Simulation summary

| crystal | space group | functional | r2SCAN+U-derived photon energy of Mn(II) emission [eV] |
|---|---|---|---|
| trigonal Sr2TaAs3O12 | #162 | r2SCAN+U, scaled to measurement | 2.54 |
| tetragonal Ca2LaMg2Si2O8(AsO4) | #142 | r2SCAN+U, scaled to measurement | 1.66 |